Computed values

As2 Ni2 Yb1 [I4/mmm] (+2% (100) biaxial strain, out-of-plane dimension fixed) was studied in r²SCAN, where its E(ε) − E(0) equals 9.630 meV per atom and its average in-plane stress (σxx + σyy)/2 (tensile > 0) equals 4.575 GPa.
Within HSE06, Ge1 Pb1 Pd5 [P4/mmm] is found to have a K0 of 149 GPa.